Calculated properties

fluorinated monoclinic HfO2(001), with 7.6 bridging F per nm², F atom (bonded to Hf of the surface) of reacted MoF6 (split into F5Mo (on Hf and O) and F (on Hf)), coverage 0.95 per nm²; r²SCAN+rVV10 (remark: one of several forms of this termination; the surface is metastable, as it has a lower form; other products may be lower); bond length F-Hf (to the surface): 1.91 Å; height above the adsorbate-free surface's top heavy atom: 0.8 Å